Within r²SCAN, tetragonal Zr4RhAl (space group I422) is found to have a single-crystal elastic constant C11 of 170 GPa, a single-crystal elastic constant C12 of 108 GPa, a single-crystal elastic constant C13 of 92.5 GPa, a single-crystal elastic constant C33 of 164 GPa, a single-crystal elastic constant C44 of 37.0 GPa and a single-crystal elastic constant C66 of 14.9 GPa.

Within r²SCAN+U, triclinic AlTiO3 (space group P1) is found to have a magnetization M of 0.00 μB per atom.